{"formula": "HfPdGa", "sg": "P-6m2", "xc": "DFT-PBEsol", "bulk modulus [GPa]": 151}
{"formula": "PbGe7", "sg": "P3m1", "xc": "DFT-PBEsol", "bulk modulus [GPa]": 58}
{"formula": "NaAsSe2", "sg": "R3m", "xc": "PET-OMAD-S (machine-learned potential)", "bulk modulus [GPa]": 42}
{"formula": "BaInBO3F2", "sg": "P63/m", "xc": "PET-MAD-S 1.6+D3(BJ) (machine-learned potential)", "bulk modulus [GPa]": 75}
{"formula": "TiMoReS6", "sg": "Cm", "xc": "rVV10", "bulk modulus [GPa]": 55}
{"formula": "RbIn2TlSe4", "sg": "P-6m2", "xc": "PET-MAD-S 1.6 (machine-learned potential)", "bulk modulus [GPa]": 41}
{"formula": "TiMoSi2C4", "sg": "P3m1", "xc": "PET-OMat-S (machine-learned potential)", "bulk modulus [GPa]": 182}
{"formula": "Ga2AlN2P", "sg": "P3m1", "xc": "PET-OMAD-S (machine-learned potential)", "bulk modulus [GPa]": 133}
{"formula": "BaSr3Mg4", "sg": "Im-3m", "xc": "DFT-PBEsol", "bulk modulus [GPa]": 20}
{"formula": "CdZn6Te7", "sg": "R3m", "xc": "Stillinger-Weber (force field)", "bulk modulus [GPa]": 50}
{"formula": "Y2Pt2In", "sg": "Immm", "xc": "DFT-PBEsol", "bulk modulus [GPa]": 116}
{"formula": "In3Al3P5Sb", "sg": "P3m1", "xc": "PET-MAD-S 1.6 (machine-learned potential)", "bulk modulus [GPa]": 67}
{"formula": "Sc3RhNi2", "sg": "P4/mmm", "xc": "DFT-PBEsol", "bulk modulus [GPa]": 129}
{"formula": "Zr4AlC2As", "sg": "P-6m2", "xc": "DFT-PBEsol", "bulk modulus [GPa]": 145}
{"formula": "AgCuZnPbSe4", "sg": "I-4", "xc": "DFT (LDA)", "bulk modulus [GPa]": 64}
{"formula": "Mn2PtPd", "sg": "P4/mmm", "xc": "DFT-PBEsol", "remark": "not the ground state", "bulk modulus [GPa]": 166}
{"formula": "Nb2CoAl8", "sg": "P4/mmm", "xc": "DFT-PBEsol", "bulk modulus [GPa]": 131}
{"formula": "V5WN6", "sg": "P-62m", "xc": "DFT-r2SCAN", "bulk modulus [GPa]": 363}
{"formula": "SrCO3", "sg": "Ama2", "xc": "SevenNet-l3i5 (machine-learned potential)", "bulk modulus [GPa]": 45, "experimental value": "SrCO3 (strontianite, Pnma): bulk modulus 58 GPa (isothermal, pressure derivative assumed 4, DAC compression)"}
{"formula": "KSrAs", "sg": "F-43m", "xc": "DFT-PBEsol", "bulk modulus [GPa]": 27}
{"formula": "Sc4ZnCd3Sn4", "sg": "Imm2", "xc": "DFT-r2SCAN", "remark": "doubtful: it relaxed to a cell whose proportions differ from the given one's by over 8%", "bulk modulus [GPa]": 66}
{"formula": "Hg6SeS5", "sg": "P1", "xc": "MACE-MPA-0+D3(BJ) (machine-learned potential)", "bulk modulus [GPa]": 26}
{"formula": "Ca2AgAl7", "sg": "P-4m2", "xc": "DFT-PBEsol", "bulk modulus [GPa]": 64}
{"formula": "TaSbO5", "sg": "P4/n", "xc": "SevenNet-0 (machine-learned potential)", "bulk modulus [GPa]": 58}
{"formula": "CsPdO6Br", "sg": "P312", "xc": "DFT-PBEsol", "bulk modulus [GPa]": 57}
{"formula": "Cr2In", "sg": "I4/mmm", "xc": "PET-OMat-S (machine-learned potential)", "bulk modulus [GPa]": 85}
{"formula": "CaPtSiGe2", "sg": "I4mm", "xc": "PET-OMat-S (machine-learned potential)", "bulk modulus [GPa]": 89}
{"formula": "Ru2CoAl3", "sg": "P4/mmm", "xc": "DFT-PBEsol", "bulk modulus [GPa]": 208}
{"formula": "Sr2ScAlO6", "sg": "Fm-3m", "xc": "MACE-MPA-0 (machine-learned potential)", "bulk modulus [GPa]": 135}
{"formula": "CrRh4", "sg": "I4/mmm", "xc": "MACE-MPA-0 (machine-learned potential)", "bulk modulus [GPa]": 250}
{"formula": "Mo3Cu", "sg": "P2/m", "xc": "PET-OMat-S (machine-learned potential)", "bulk modulus [GPa]": 213}
{"formula": "Pd5AuIn2", "sg": "I4/mmm", "xc": "DFT-PBEsol", "bulk modulus [GPa]": 170}